DFT results

Task: estimate the r2SCAN result for tetragonal ordered IrIn0.2Ga0.8 in P4/mmm.
Answer: indium electric field gradient (V_zz) -5.75 ×10²¹ V/m², electric field gradient asymmetry η at the indium nucleus 0.00, size of the In NMR quadrupolar coupling C_Q 107 MHz and highest In NQR frequency 17.9 MHz

Q: What does r2SCAN+rVV10 give for hexagonal Ce3TiSb5 in P6_3/mcm?
A: The ħω_p (intraband, unscreened) is 2.77 eV, the smallest principal value of unscreened ħω_p is 1.76 eV, the lowest-energy plasmon is 15.01 eV, the α_s (opaque sample) is 49 %, the daylight transmittance of a 10 nm film is 24 % and the hyperbolic bandwidth is 0.00 eV.

Task: estimate the r2SCAN result for hexagonal Hf2BiAs in P6_3/mmc.
Answer: average net Bader charge per Hf atom 1.56 e, average net Bader charge per Bi atom -1.24 e and average net Bader charge per As atom -1.87 e

Task: estimate the r2SCAN result for tetragonal InThNS2 in P4/nmm.
Answer: ΔE(VB1–VB2) 0.82 eV